{"compound": "single Au adatom on 1 ML pseudomorphic Au/W(110)", "method": "DFT-PBEsol", "remark": "the same calculation in r2SCAN+rVV10 missed its lab check on metal adatoms; the added element's arrangement is assumed", "adsorption energy from the free atom (negative if bound) [eV]": -3.182}
{"compound": "Cu2O(100) with 5.6 bridging OH per nm² (a model of copper's native oxide)", "system": "tetrakis(ethylmethylamido)hafnium adsorbed, 1.43 nm² cell", "method": "r2SCAN+rVV10", "remark": "not checked against measurements", "molecular adsorption energy (negative if bound) [eV]": -1.50}
{"compound": "amorphous SiO2 slab bearing 4.1 OH per square nanometer of surface", "system": "band of the bend of OH bonded to Si (mixed with the Si-O stretch of OH bonded to Si; one mode per cell) at the reacting site before the step O-H* + (O)2HfCl2* → (O)3HfCl* + HCl (earlier: HfCl4 binds at O-H and loses Cl as HCl, then the grafted group loses Cl as HCl to another O-H), in-plane cell area of 1.5 nm²", "method": "r2SCAN+rVV10", "remark": "one small patch, and a learned potential made the glass", "share of the named motion in the band [%]": 69}
{"compound": "monoclinic HfO2", "space_group": "P21/c", "system": "interstitial Co, net spin 0 μB at charge -1 and 1 μB at charge -2", "method": "DFT-r2SCAN", "remark": "a lower electronic state was found; one charge is never the lowest (negative U); one charge would lose its carrier to a band; such values missed their lab check", "relaxation energy (charge -1, from the geometry of charge -2) [eV]": 3.27}
{"compound": "gas-phase abstraction Rh(acac)3 + H → Rh(CH3C(O)CHC(CH2)O)(acac)2 + H2", "system": "acac: acetylacetonate", "method": "ωB97X-D3(BJ)", "reaction entropy at 298 K and 1 bar [J/(mol K)]": 27.7, "zero-point contribution to the reaction enthalpy [kJ/mol]": -8.5}
{"compound": "aqueous [Co(SO3)(H2O)5]", "system": "octahedral, quartet, ligand bound by 1 O; ligand, in any protonation state: sulfite", "method": "ωB97M-V/SMD//B3LYP-D4 with no outer waters", "HOMO energy [eV]": -8.454, "LUMO energy (may be a diffuse state) [eV]": 0.562, "continuum solvation energy [kJ/mol]": -297.2, "dipole moment [D]": 24.45}
{"compound": "elementary step CO2* → CO* + O* on CO-precovered Mo(110) (7.1 CO/nm²)", "system": "in-plane cell area 1.12 nm²", "method": "harmonic transition-state theory on r2SCAN+rVV10//rev-vdW-DF2", "remark": "the same calculation in rev-vdW-DF2 missed its lab check on clean surfaces' barriers; any barrier to entering the layer is left out; no saddle, as the path falls straight to the products", "log10 of the reaction probability per collision from the gas (300 °C, if the layer doesn't block it)": 0.0}
{"compound": "glassy In2O3", "system": "O atom (bonded to 4 In; to 3 In without the defect; 3.17 Å from the defect) at interstitial H (charge -1; as a hydroxyl; nearest metals In at 2.7 Å, In at 2.9 Å, In at 2.9 Å, In at 3.0 Å and In at 3.2 Å)", "method": "DFT-r2SCAN", "remark": "such values missed their lab check; a learned potential made the glass; the structure isn't a minimum in HSE06; it may ionize in a larger cell; metals trap two of the electrons, and in HSE06 such forms are almost never as stable as charge +1; includes a lasting rearrangement of the glass; the sign means little, as η is near 1", "quadrupole coupling C_Q of ¹⁷O [MHz]": 3.19, "field-gradient asymmetry η": 0.97}
{"compound": "Ru(0001)-(2×2) with 0.25 ML of O in hcp sites", "system": "C atom (bonded to 3 H and Al; one of 2 alike) of intact adsorbed AlMe2Cl, surface concentration Γ = 0.99 nm⁻²", "method": "RPBE ΔSCF on r2SCAN+rVV10 geometries", "remark": "its lab check passed, but had no case like this", "core-level C 1s binding energy (from the Fermi level, calibrated to one measured line) [eV]": 282.92}
{"compound": "reactant complex of the gas-phase ligand exchange Nb(N(CH3)2)5 + AlH3 → NbH(N(CH3)2)4 + AlH2(N(CH3)2)", "system": "in the singlet electronic state", "method": "ωB97X-D3(BJ)", "entropy at 298 K and 1 bar relative to the separated reactants [J/(mol K)]": -162.3, "total Hirshfeld charge on the first reactant's atoms [e]": 0.38}
{"compound": "isolated neutral Al–Ta diatomic system", "system": "lowest electronic state found, relative to the separated-atom limit", "method": "scalar-relativistic Hartree-Fock", "remark": "not checked against measurements; lacks spin-orbit coupling, which matters here", "interaction energy (0.9 Å apart) [eV]": 180.5, "interaction energy (1 Å apart) [eV]": 118.8, "interaction energy (1.1 Å apart) [eV]": 78.03, "interaction energy (1.2 Å apart) [eV]": 51.66, "interaction energy (1.3 Å apart) [eV]": 34.38, "interaction energy (1.4 Å apart) [eV]": 23.33}
{"compound": "gas-phase reaction SbH2(NEtMe) → SbH3 + MeN=CHMe", "method": "CCSD(T)//PBE0-D3(BJ)", "remark": "not checked against measurements", "reaction enthalpy at 298 K [kJ/mol]": 52.1}
{"compound": "Ru substituting for one Cu atom at a depth of 4.1 Å in Cu(111)", "method": "BEEF-vdW on rescaled rev-vdW-DF2 geometries", "remark": "the same calculation in rev-vdW-DF2 missed its lab check on pure metals", "substitution energy (Ru taken from solid Ru, Cu returned to solid Cu) [eV]": 0.90}
{"compound": "gaseous Me2SO2", "system": "name: dimethyl sulfone", "method": "PBE0-D3(BJ)//ωB97X-D3(BJ)", "remark": "not checked against measurements; the ion is at best metastable", "anion vertical detachment energy (the anion is in loosely held pieces) [eV]": 2.75}
{"compound": "reaction Co(acac)* + H* → Co* + Hacac* on Co(0001)", "system": "Hacac: acetylacetone (enol), acac: acetylacetonate", "method": "harmonic transition-state theory on optB88-vdW//rev-vdW-DF2", "remark": "the same calculation in rev-vdW-DF2 missed its lab check on barriers; only an estimate, as no saddle converged", "log10 of the forward rate constant in s⁻¹ (200 °C, per site at unit coverages)": -2.4, "log10 of the forward rate constant in s⁻¹ (300 °C, per site at unit coverages)": 0.3, "log10 of the forward rate constant in s⁻¹ (400 °C, per site at unit coverages)": 2.2, "log10 of the backward rate constant in s⁻¹ (300 °C, per site at unit coverages)": 8.4}
{"compound": "rhombohedral lanthanum aluminum oxide", "system": "oxygen vacancy adjacent to the oxygen vacancy, lowest formation energy configuration for each q", "method": "DFT-r2SCAN", "remark": "rough, as the host's stress is far from linear; a doubtful electronic state; not checked against measurements", "relaxation volume (charge +2, Fermi level at the valence band top) [Å³]": -0.2, "relaxation volume (charge +2, Fermi level at the conduction band bottom) [Å³]": -2.1, "slope of the formation energy with tensile biaxial strain in the (001) plane (charge +2, Fermi level at the valence band top) [meV/%]": 34, "slope of the formation energy with tensile strain under uniaxial stress along [100] (charge +2, Fermi level at the valence band top, minimum over orientations) [meV/%]": -24, "slope of the formation energy with tensile strain under uniaxial stress along [100] (charge +2, Fermi level at the valence band top, maximum over orientations) [meV/%]": 45}